With r²SCAN, of the electrons alone, at long wavelengths, we obtain for Na₂UO₄ (space group Pbam) a real part of the refractive index of 1.892 and a birefringence magnitude of 0.471.

With PBEsol, of the electrons alone, at long wavelengths, we obtain for KBF4 (space group I-42m) a real part of the refractive index of 1.320 and a birefringence magnitude of 0.014. As measured, KBF4 (Pnma) has a size of the birefringence of 0.001. As measured, KBF4 (avogadrite, Pnma) has a refractive index of 1.3 (at 589 nm).

Calculations on PbSb2O6-type CaSb2O6 (space group P-31m) with r²SCAN, of the electrons alone, at long wavelengths yield a real part of the refractive index of 1.833 and a birefringence magnitude of 0.179.

Calculations on LaBN₂ (space group P2₁) with r²SCAN, of the electrons alone, at long wavelengths yield a real part of the refractive index of 2.512 and a birefringence magnitude of 0.161.

Calculations on Sc2(HPO3)3 (space group P63/m) with r²SCAN, of the electrons alone, at long wavelengths yield a real part of the refractive index of 1.617 and a birefringence magnitude of 0.045.

Calculations on LuYCl₃ (space group C2/m) with r²SCAN, of the electrons alone yield a real part of the refractive index of 2.537 and a birefringence magnitude of 0.661.

Calculations on Cd2Nb2O7 (space group Ima2) with r²SCAN, of the electrons alone, at long wavelengths yield a real part of the refractive index of 2.359 and a birefringence magnitude of 0.060.

With r²SCAN, of the electrons alone, at long wavelengths, we obtain for β-UO₂(SO₄) a real part of the refractive index of 1.801 and a birefringence magnitude of 0.112.

With r²SCAN, of the electrons alone, at long wavelengths, we obtain for Sr3TeO6 (space group R-3) a real part of the refractive index of 1.841 and a birefringence magnitude of 0.014.

With r²SCAN, of the electrons alone, at long wavelengths, we obtain for Fe2P-type BaI₂ a real part of the refractive index of 2.012 and a birefringence magnitude of 0.029.

With r²SCAN, of the electrons alone, at long wavelengths, we obtain for Ba2SrSc2O6 (space group I4/mmm) a real part of the refractive index of 1.988 and a birefringence magnitude of 0.019.

Calculations on NbReO₆ (space group R3) with r²SCAN, of the electrons alone, at long wavelengths yield a real part of the refractive index of 2.394 and a birefringence magnitude of 0.155.

Calculations on BaCaSi (space group Pnma) with r²SCAN, of the electrons alone, at long wavelengths yield a real part of the refractive index of 3.760 and a birefringence magnitude of 0.182.

Calculations on CaMg₂GaN₃ (space group Imm2) with r²SCAN, of the electrons alone, at long wavelengths yield a real part of the refractive index of 2.274 and a birefringence magnitude of 0.097.

With r²SCAN, of the electrons alone, at long wavelengths, we obtain for Zn₂SiO₄ (space group I-42m) a real part of the refractive index of 1.742 and a birefringence magnitude of 0.011. When Zn2SiO4 (phase not stated) is measured, the size of the birefringence is 0.009 (at 589 nm, biaxial form). When Zn2SiO4 (β) is measured, the refractive index is 1.7 (at 589 nm, mean index).

With r²SCAN, of the electrons alone, at long wavelengths, we obtain for BaPbF₄ (space group P4/mmm) a real part of the refractive index of 1.641 and a birefringence magnitude of 0.020.

With r²SCAN, of the electrons alone, at long wavelengths, we obtain for LiTaF₆ (space group R-3) a real part of the refractive index of 1.458 and a birefringence magnitude of 0.002.

With r²SCAN, of the electrons alone, at long wavelengths, we obtain for BaMg₂S₃ (space group Cc) a real part of the refractive index of 2.050 and a birefringence magnitude of 0.073.

With r²SCAN, of the electrons alone, at long wavelengths, we obtain for NaAuTe (space group Cmcm) a real part of the refractive index of 2.509 and a birefringence magnitude of 0.581.

With r²SCAN, of the electrons alone, at long wavelengths, we obtain for NaNbMoO₆ (space group R3) a real part of the refractive index of 2.257 and a birefringence magnitude of 0.156.

With r²SCAN, of the electrons alone, at long wavelengths, we obtain for wurtzite MgSe (space group P63mc) a real part of the refractive index of 2.057 and a birefringence magnitude of 0.024. Measurements on MgSe (rock salt, Fm-3m) find a refractive index of 2.44 (at 589 nm).

With r²SCAN, of the electrons alone, at long wavelengths, we obtain for ZrTiS₄ (space group P2/m) a real part of the refractive index of 3.196 and a birefringence magnitude of 1.290.

With r²SCAN, of the electrons alone, at long wavelengths, we obtain for Mg₄V₃O₁₀(AsO₄) (space group Cm) a real part of the refractive index of 1.928 and a birefringence magnitude of 0.163.

Calculations on KAg₂As (space group P4/nmm) with r²SCAN, of the electrons alone yield a real part of the refractive index of 2.832.

Calculations on ThOBr₂ (space group P2₁/m) with r²SCAN, of the electrons alone, at long wavelengths yield a real part of the refractive index of 1.952 and a birefringence magnitude of 0.186.

With r²SCAN, of the electrons alone, at long wavelengths, we obtain for LiBaCl₃ (space group R-3c) a real part of the refractive index of 1.758 and a birefringence magnitude of 0.014.

Calculations on scheelite-type HfSiO₄ with r²SCAN, of the electrons alone, at long wavelengths yield a real part of the refractive index of 2.006 and a birefringence magnitude of 0.013.

With r²SCAN, of the electrons alone, at long wavelengths, we obtain for rhombohedral SrUO₄ a real part of the refractive index of 2.372 and a birefringence magnitude of 0.370.

With r²SCAN, of the electrons alone, at long wavelengths, we obtain for Pr₄Sc₃Rh₅O₁₈ (space group P2₁) a real part of the refractive index of 2.779 and a birefringence magnitude of 0.192.

With r²SCAN, of the electrons alone, at long wavelengths, we obtain for NaCaN (space group P4/nmm) a real part of the refractive index of 2.420 and a birefringence magnitude of 0.100.

Calculations on two-layer pseudowollastonite (CaSiO₃) with r²SCAN, of the electrons alone, at long wavelengths yield a real part of the refractive index of 1.648 and a birefringence magnitude of 0.040. Experimentally, it has a refractive index of 1.611 (pseudowollastonite, at 589 nm). Experimentally, CaSiO3 (wollastonite, P-1) has a size of the birefringence of 0.014 (single crystal, at 589 nm).

Calculations on SrCuSF (space group Cmme) with r²SCAN, of the electrons alone yield a real part of the refractive index of 2.180 and a birefringence magnitude of 0.394.